Simulation summary

SiH3(NMe2) adsorbed on bare NiAl(110), molecular adsorption, coverage 1.08 nm⁻² by vdW-DF2 => min. d(Si–Ni), adsorbate Si to surface Ni 2.35 Å
SiFI2 adsorbed on Ni-terminated δ-Ni2Si(100) (axes b < a < c) by rev-vdW-DF2 (remark: some starts fell apart, so it may be short-lived) => minimum bond length from adsorbed-species silicon to surface nickel 2.20 Å, minimum bond length from adsorbed-species iodine to surface nickel 2.55 Å, d(F–Si) in the adsorbate 1.61 Å, maximum Si–I bond distance in the adsorbate 2.79 Å
adsorbed SiI on Ni–Si-terminated NiSi(010) (lattice constants ordered b < a < c) by rev-vdW-DF2 => minimum bond length from adsorbed-species silicon to surface nickel 2.29 Å, shortest bond from adsorbate Si to surface Si 2.41 Å, d(Si–I) in the adsorbate 2.48 Å